compound  symmetry  case  method  remark  result
rock-salt barium telluride  -  +0.75% biaxial strain in the (001) plane  PET-MAD-S 1.6+D3(BJ) (machine-learned potential)  -  E_strained − E_unstrained 1.335 meV per atom; average of the two in-plane principal stresses (tension taken as positive) 0.623 GPa
ZrSSe  P2₁/m  -0.75% biaxial strain in the (100) plane  optPBE-vdW  -  E_strained − E_unstrained 1.287 meV per atom; average of the two in-plane principal stresses (tension taken as positive) -1.026 GPa
titanium nitride bromide (TiNBr)  R3̄m  -2% uniaxial strain along [11-20]  rVV10  -  E_strained − E_unstrained 2.716 meV per atom; uniaxial stress (tension positive) -2.660 GPa
GaAlAs2  P3m1  +1% biaxial strain in the (0001) plane  optPBE-vdW  -  E_strained − E_unstrained 2.071 meV per atom; average of the two in-plane principal stresses (tension taken as positive) 1.438 GPa
CaPbHf2O6  Imm2  +3% biaxial strain in the (100) plane, other dimensions held  SevenNet-0 (machine-learned potential)  -  E_strained − E_unstrained 27.55 meV per atom; average of the two in-plane principal stresses (tension taken as positive) 10.05 GPa
CaN2Cl2  C2/m  +2.4% biaxial strain in the (001) plane, other dimensions held  MACE-MPA-0+D3(BJ) (machine-learned potential)  -  E_strained − E_unstrained 2.905 meV per atom; average of the two in-plane principal stresses (tension taken as positive) 0.708 GPa
bismuth oxysulfide (Bi₂O₂S)  P3̄m1  -2% biaxial strain in the (0001) plane  AM05  -  E_strained − E_unstrained 7.426 meV per atom; average of the two in-plane principal stresses (tension taken as positive) -3.240 GPa
A15 Ti₃Ir  Pm3̄n  +2.4% biaxial strain in the (001) plane  SevenNet-l3i5 (machine-learned potential)  -  E_strained − E_unstrained 8.522 meV per atom; average of the two in-plane principal stresses (tension taken as positive) 3.665 GPa
magnesium tin nitride (MgSnN₂)  I4̄2d  +2% uniaxial strain along [100]  PBEsol  -  E_strained − E_unstrained 1.475 meV per atom; uniaxial stress (tension positive) 1.842 GPa
Be₃Hg₂ZnS₆  P3m1  -3.6% biaxial strain in the (0001) plane, other dimensions held  PBEsol  -  E_strained − E_unstrained 24.91 meV per atom; average of the two in-plane principal stresses (tension taken as positive) -6.552 GPa
dicopper tin trisulfide (Cu₂SnS₃)  Cc  +0.5% uniaxial strain along [001]  r2SCAN  -  E_strained − E_unstrained 0.123 meV per atom; uniaxial stress (tension positive) 0.400 GPa
SrAl₄S₇  C2/c  +2% uniaxial strain along [010]  PBEsol  -  E_strained − E_unstrained 1.524 meV per atom; uniaxial stress (tension positive) 1.018 GPa
CrB-type yttrium monosilicide  Cmcm  +3% biaxial strain in the (100) plane, other dimensions held  MACE-MPA-0 (machine-learned potential)  -  E_strained − E_unstrained 21.28 meV per atom; average of the two in-plane principal stresses (tension taken as positive) 4.990 GPa
Cu2ZnSiS4  Pc  -0.75% biaxial strain in the (001) plane  r2SCAN+D4  -  E_strained − E_unstrained 1.023 meV per atom; average of the two in-plane principal stresses (tension taken as positive) -1.234 GPa
VPd3  Pm-3m  +1.6% biaxial strain in the (111) plane  SevenNet-0 (machine-learned potential)  not the ground state  E_strained − E_unstrained 6.433 meV per atom; average of the two in-plane principal stresses (tension taken as positive) 4.158 GPa
Sr₂MgSb₂  Cmc2₁  -1.6% uniaxial strain along [001]  PET-MAD-S 1.6 (machine-learned potential)  -  E_strained − E_unstrained 0.722 meV per atom; uniaxial stress (tension positive) -0.413 GPa
ZrNi₄Ag  F4̄3m  +1.2% biaxial strain in the (001) plane  EAM (force field)  -  E_strained − E_unstrained 2.370 meV per atom; average of the two in-plane principal stresses (tension taken as positive) 2.348 GPa
Ga2AlP2As  P3m1  +3.6% biaxial strain in the (0001) plane, other dimensions held  r2SCAN+D3(BJ)  -  E_strained − E_unstrained 33.81 meV per atom; average of the two in-plane principal stresses (tension taken as positive) 6.612 GPa
MgY₃C  Pm3̄m  +2% uniaxial strain along [110]  SevenNet-0 (machine-learned potential)  -  E_strained − E_unstrained 2.111 meV per atom; uniaxial stress (tension positive) 1.378 GPa
zinc-blende gallium arsenide  F4̄3m  +2.25% shear strain between [110] and [001]  vdW-DF3-opt1  -  E_strained − E_unstrained 1.982 meV per atom; τ 1.250 GPa
Al₂SiTe  I4̄2d  +2.25% shear strain between [001] and [100]  TM  -  E_strained − E_unstrained 1.542 meV per atom; τ 0.849 GPa
GaAl₂P₂Sb  I4̄m2  +1% biaxial strain in the (001) plane  r2SCAN  -  E_strained − E_unstrained 1.670 meV per atom; average of the two in-plane principal stresses (tension taken as positive) 1.174 GPa
GaAl₃AsSb₃  P3m1  +2.4% uniaxial strain along [0001], other dimensions held  PBEsol+D3(BJ)  -  E_strained − E_unstrained 5.866 meV per atom; uniaxial stress (tension positive) 2.872 GPa
Pb₂SnS₃  Immm  +1% biaxial strain in the (010) plane  AM05  -  E_strained − E_unstrained 2.351 meV per atom; average of the two in-plane principal stresses (tension taken as positive) 1.424 GPa